Computed values

a free-standing (010) film of 6 cation layers cut from polar orthorhombic (Pca21) HfO2 (polar axis c, with 2 H2O taken up on each face per 26 Å² cell) was studied in r²SCAN+rVV10 (remark: not checked against measurements), where its effective coordination number in cation layer 1 (counted from the surface, mean of both faces) equals 6.8, its effective coordination number in cation layer 2 (counted from the surface, mean of both faces) equals 6.8 and its effective coordination number in cation layer 3 (counted from the surface, mean of both faces) equals 6.8. Within r²SCAN+rVV10, an unsupported (001) nanosheet comprising 12 cationic layers of t-Hf0.5Zr0.5O2 (P42/nmc) (orientation given in the axes of a 3.6 × 3.6 × 5.2 Å cell, Hf planes alternating with Zr planes, both faces clean) (remark: not checked against measurements) is found to have an effective coordination number in cation layer 1 (counted from the surface, mean of both faces) of 4.7, an effective coordination number in cation layer 2 (counted from the surface, mean of both faces) of 5.9, an effective coordination number in cation layer 3 (counted from the surface, mean of both faces) of 6.4, an effective coordination number in cation layer 4 (counted from the surface, mean of both faces) of 6.6, an effective coordination number in cation layer 5 (counted from the surface, mean of both faces) of 6.7 and an effective coordination number in cation layer 6 (counted from the surface, mean of both faces) of 6.7.